Crystal & Case & Method & Remark & Binding energy of 2 F relative to free atoms (positive = bound), in charge state 0 before and after [eV] \\
\hline
V_O–2F complex near the Al$_2$O$_3$/Ga-terminated GaAs(001) interface & 0.1 Å into the amorphous Al2O3 from interface 1, the upper cation-terminated (001) face of GaAs against Al2O3 & r2SCAN & one site in one model; includes a wider rearrangement of the stack; not checked against measurements & 10.36 \\